Computed values

## orthorhombic Ga3AlAs4 (space group Amm2), neutral As vacancy defect (next to 2 Al and 2 Ga), 32-atom cell, chemical potentials of the pure elements
DFT-LDA results
remark: doubtful: it includes the strain energy of another functional's geometry
formation energy: 3.83 eV

## Hg4SnGeSe8 (space group C2), neutral Hg vacancy (site 3 of 3), 28-atom cell, from the pure elements
DFT (PBEsol) results
remark: doubtful: it includes the strain energy of another functional's geometry
formation energy: 1.90 eV

## rhombohedral Mn2CoCuSb2 (space group R3m), neutral Co vacancy defect, 24-atom cell, chemical potentials of the pure elements
SevenNet-0 (machine-learned potential) results
formation energy: 0.62 eV

## trigonal Ga3AlN3P (space group P3m1), neutral N vacancy defect (site 3 of 3), 32-atom cell, chemical potentials of the pure elements
SevenNet-l3i5 (machine-learned potential) results
formation energy: 2.85 eV

## rhombohedral Sc2InAlO6 (space group R3), neutral antisite Al on the In sublattice, 40-atom cell, chemical potentials of the pure elements
DFT (PBE) results
formation energy: -3.19 eV

## monoclinic Al5P4As (space group Cm), neutral antisite P on the Al sublattice (next to 2 As and 2 P), 30-atom cell, chemical potentials of the pure elements
PBE+D3 results
remark: doubtful: it includes the strain energy of another functional's geometry
formation energy: 2.74 eV

## monoclinic AgSbBr4 (space group P2/m), neutral Ag self-interstitial, 24-atom cell, chemical potentials of the pure elements
DFT-LDA results
remark: doubtful: it includes the strain energy of another functional's geometry
formation energy: 1.23 eV

## orthorhombic TaNb7N8 (space group Fmm2), neutral Nb vacancy defect (site 1 of 4), 32-atom cell, chemical potentials of the pure elements
PET-MAD-S 1.6 (machine-learned potential) results
formation energy: 2.95 eV

## monoclinic GaAlO3 (space group Cm), neutral Ga vacancy defect (6-fold site), 30-atom cell, chemical potentials of the pure elements
DFT (PBEsol) results
formation energy: 9.63 eV

## trigonal Hg3Zn3Se3Te2S (space group P31m), neutral Hg self-interstitial, 36-atom cell, chemical potentials of the pure elements
RPBE results
remark: doubtful: it includes the strain energy of another functional's geometry
formation energy: 2.51 eV

## monoclinic Ga3Al2Sb5 (space group Cm), neutral Sb vacancy defect (site 4 of 5), 30-atom cell, chemical potentials of the pure elements
vdW-DF-cx results
remark: doubtful: it includes the strain energy of another functional's geometry
formation energy: 3.06 eV

## tetragonal K2PtCl4 (space group P4/mmm), neutral K vacancy defect, 28-atom cell, chemical potentials of the pure elements
MACE-MPA-0 (machine-learned potential) results
formation energy: 3.33 eV

## wurtzite ZnS (space group P6_3mc), neutral Zn vacancy defect, 36-atom supercell, Zn-rich conditions
r2SCAN+rVV10 results
remark: doubtful: it includes the strain energy of another functional's geometry
formation energy: 4.57 eV

## rhombohedral AlGaN2 (space group R-3m), neutral antisite Al on the Ga sublattice, 28-atom cell, chemical potentials of the pure elements
DFT-LDA results
remark: doubtful: it includes the strain energy of another functional's geometry
formation energy: -2.44 eV

## tetragonal Ni2B (space group I4/mcm), neutral B self-interstitial, 24-atom supercell, Ni-rich conditions
MACE-MPA-0 (machine-learned potential) results
formation energy: 2.95 eV

## red lead (Pb3O4), neutral O vacancy defect (site 1 of 2), 28-atom supercell, O-rich conditions
DFT (PBEsol) results
formation energy: 2.28 eV

## orthorhombic K3AuGe4 (space group Pmmn), neutral Ge vacancy defect (site 2 of 2), 32-atom cell, chemical potentials of the pure elements
DFT (PBEsol) results
remark: doubtful
formation energy: 1.57 eV

## Pt3PdSi2 (space group Amm2), neutral Pd-on-Pt antisite (site 1 of 4), 36-atom cell, from the pure elements
PET-MAD-S 1.6 (machine-learned potential) results
formation energy: -0.05 eV

## cubic Li2AgAl (space group F-43m), neutral Li vacancy defect (next to 4 Ag and 4 Li), 32-atom cell, chemical potentials of the pure elements
SCAN results
remark: doubtful: it includes the strain energy of another functional's geometry
formation energy: 1.44 eV

## Ge5Si2C5 (space group Pm), neutral C vacancy (site 5 of 5), 24-atom cell, from the pure elements
PET-MAD-S 1.6 (machine-learned potential) results
formation energy: 1.00 eV

## monoclinic In2GaAlP4 (space group Cm), neutral antisite P on the Ga sublattice (site 1 of 2), 32-atom cell, chemical potentials of the pure elements
r2SCAN+rVV10 results
remark: doubtful: it includes the strain energy of another functional's geometry
formation energy: 2.90 eV

## PbSnO3 (space group Cmcm), neutral Sn vacancy, 30-atom cell, from the pure elements
r2SCAN+D3(BJ) results
formation energy: 8.06 eV

## trigonal SnGe3 (space group P3m1), neutral Ge vacancy defect (site 3 of 6), 32-atom supercell, Sn-rich conditions
PET-OMat-S (machine-learned potential) results
formation energy: 1.28 eV

## triclinic BiSb3Te6 (space group P1), neutral Sb vacancy defect (site 3 of 3), 30-atom cell, chemical potentials of the pure elements
vdW-DF-cx results
remark: doubtful: it includes the strain energy of another functional's geometry
formation energy: 1.41 eV

## SnPb3S4 (space group Cmmm), neutral S vacancy (next to 5 Pb and 1 Sn), 32-atom cell, from the pure elements
optB88-vdW results
formation energy: 2.43 eV

## tetragonal Ba2TaZrO6 (space group P4/mmm), neutral Ba vacancy defect, 30-atom cell, chemical potentials of the pure elements
SCAN results
remark: doubtful: it includes the strain energy of another functional's geometry
formation energy: 2.03 eV

## hexagonal NbPBr (space group P-6m2), neutral antisite P on the Nb sublattice (next to 6 P), -0.75% biaxial (0001) strain, 24-atom supercell, elemental reference states
PET-OMAD-S (machine-learned potential) results
remark: doubtful: it includes the strain energy of another functional's geometry
formation energy: 2.04 eV

## rhombohedral Fe3Co3O8 (space group R-3m), neutral antisite Fe on the Co sublattice (6-fold site), 28-atom cell, chemical potentials of the pure elements
DFT (PBEsol) results
formation energy: -0.20 eV

## orthorhombic Sn3GeO8 (space group Cmmm), neutral Sn vacancy defect (site 1 of 2), 24-atom cell, chemical potentials of the pure elements
MACE-MPA-0 (machine-learned potential) results
formation energy: 11.28 eV

## trigonal ZrPtS2Se2 (space group P3m1), neutral antisite Se on the Pt sublattice, 24-atom cell, chemical potentials of the pure elements
rev-vdW-DF2 results
formation energy: 1.73 eV

## rhombohedral MgSiO3 (space group R3c), neutral Mg vacancy defect, 40-atom cell, chemical potentials of the pure elements
PBEsol+D3(BJ) results
remark: doubtful: it includes the strain energy of another functional's geometry
formation energy: 8.90 eV

## trigonal Al6PAs5 (space group P3m1), neutral Al vacancy defect (site 1 of 6), 36-atom cell, chemical potentials of the pure elements
MACE-MPA-0 (machine-learned potential) results
formation energy: 3.63 eV